DFT results

formula & system & method & remark & result \\
\hline
a-SiO$_2$ with a surface OH coverage of 4.1 per nm² & reaction [C11H19O2]* + Mo(CO)6 → [C11H19O2]Mo(CO)5* + CO at a full inhibitor layer of 2,2,6,6-tetramethyl-3,5-heptanedione (enol) (bound by Hthd + OH* → C11H19O2* + H2O; 1.4 per nm²), less one molecule per cell,, A = 1.45 nm² per cell & ωB97M-V//r2SCAN+rVV10 & not checked against measurements; from a constrained structure, not a true saddle; one patch of a glass that a learned potential made; the slab has a lower form & TS energy relative to separated reactants 1.82 eV; activation energy from the adsorbed state 2.71 eV \\
bare Ru(0001) surface & reaction RuCp2 → C10H9Ru* + H* (by C-H scission; RuCp2 = bis(cyclopentadienyl)ruthenium) at a full inhibitor layer of acetic acid (bound by AcOH → C2H3O2* + ½ H2; 7.6 per nm²), A = 1.57 nm² per cell & r2SCAN+rVV10 & not checked against measurements; from a constrained structure, not a true saddle; the inhibitors move aside, over an unknown barrier & TS energy relative to separated reactants 5.96 eV; activation energy from the adsorbed state 6.34 eV; shift of the transition-state energy by the inhibitor, inhibited less uninhibited surface, each at its best site 8.04 eV \\
amorphous Si3N4 with 4.3 NH2 and 4.3 NH per nm² & reaction [C5H7O2]* + Hf(NEtMe)4 → NEtMe* + [C5H7O2]Hf(NEtMe)3 (Hf(NEtMe)4 = tetrakis(ethylmethylamido)hafnium) at a full inhibitor layer of acetylacetone (enol) (bound by Hacac + NH2* → C5H7O2* + NH3; 3.4 per nm²), 1.16 nm² cell & rev-vdW-DF2//r2SCAN+rVV10 & not checked against measurements; from a constrained structure, not a true saddle; its edge-sharing tetrahedra may be unusually reactive; one patch of a glass that a learned potential made; other bonds change too; the slab has a lower form & TS energy relative to separated reactants 5.20 eV; activation energy from the adsorbed state 5.92 eV \\
TiN (100), bare & reaction [C4H9S]* + MoOF4 → F* + [C4H9S]MoOF3* at a full inhibitor layer of butanethiol (bound by BuSH → C4H9S* + ½ H2; 5.6 per nm²), less one molecule per cell,, A = 1.78 nm² per cell & rev-vdW-DF2//r2SCAN+rVV10 & not checked against measurements; from a constrained structure, not a true saddle; the reference layer relaxed to a lower form; the top may be a constrained point on the way into the layer & TS energy relative to separated reactants -0.10 eV \\
amorphous Ta2O5 with 4.7 OH per nm² & reaction O-H* + Ru(tmm)(CO)3 → O-Ru(CO)3(tmm·H)* (Ru(tmm)(CO)3 = tricarbonyl(trimethylenemethane)ruthenium) at a full inhibitor layer of (dimethylamino)trimethylsilane (bound by SiMe3(NMe2) + H* → SiC3H9* + C2H7N; 3.9 per nm²), 1.27 nm² cell & optB88-vdW//r2SCAN+rVV10 & not checked against measurements; a structure isn't fully relaxed; from a constrained structure, not a true saddle; one patch of a glass that a learned potential made; the slab has a lower form & TS energy relative to separated reactants 5.51 eV; activation energy from the adsorbed state 6.23 eV; shift of the transition-state energy by the inhibitor, inhibited less uninhibited surface, each at its best site 5.44 eV \\
a-Al$_2$O$_3$ with a surface OH coverage of 7.2 per nm² & reaction Ru(tmm)(CO)3 → Ru(tmm)(CO)2* + CO (Ru(tmm)(CO)3 = tricarbonyl(trimethylenemethane)ruthenium) at a full inhibitor layer of (dimethylamino)trimethylsilane (bound by SiMe3(NMe2) + H* → SiC3H9* + C2H7N; 2.7 per nm²), less one molecule per cell,, A = 1.11 nm² per cell & HSE06-D3(BJ)//r2SCAN+rVV10 & not checked against measurements; one patch of a glass that a learned potential made; the slab has a lower form & TS energy relative to separated reactants 0.99 eV; activation energy from the adsorbed state 1.80 eV; shift of the transition-state energy by the inhibitor, inhibited less uninhibited surface, each at its best site 0.24 eV; reaction energy from the separated reactants to the adsorbed products 0.92 eV; reaction energy from the separated reactants to the separated products 0.95 eV \\
bare Cu(111) surface & reaction AlMe2(OiPr) → AlMe(OiPr)* + Me* (AlMe2(OiPr) = isopropoxodimethylaluminium) at a full inhibitor layer of butanethiol (bound by BuSH → C4H9S* + ½ H2; 6.1 per nm²), A = 1.48 nm² per cell & rev-vdW-DF2//r2SCAN+rVV10 & not checked against measurements; from a constrained structure, not a true saddle; the inhibitors move aside, over an unknown barrier & TS energy relative to separated reactants 4.50 eV; activation energy from the adsorbed state 4.85 eV; shift of the transition-state energy by the inhibitor, inhibited less uninhibited surface, each at its best site 5.24 eV \\
bare W(110) & reaction [C2H3O2]* + Mo(PhEt)2 → [C2H3O2]Mo(PhEt)* + PhEt (Mo(PhEt)2 = bis(ethylbenzene)molybdenum) at a full inhibitor layer of acetic acid (bound by AcOH → C2H3O2* + ½ H2; 7.4 per nm²), 1.48 nm² cell & rev-vdW-DF2//r2SCAN+rVV10 & not checked against measurements; from a constrained structure, not a true saddle & TS energy relative to separated reactants 1.43 eV; activation energy from the adsorbed state 2.06 eV \\
a-HfO$_2$ with a surface OH coverage of 6.7 per nm² & reaction O-H* + HfI4 → O-HfI3* + HI at a full inhibitor layer of butylphosphonic acid (bound by BuPO3H2 + OH* → PC4H10O3* + H2O; 3.3 per nm²), A = 1.19 nm² per cell & optB88-vdW//r2SCAN+rVV10 & not checked against measurements; from a constrained structure, not a true saddle; one patch of a glass that a learned potential made; the true top may be higher & TS energy relative to separated reactants 0.60 eV; activation energy from the adsorbed state 1.40 eV; shift of the transition-state energy by the inhibitor, inhibited less uninhibited surface, each at its best site 2.58 eV \\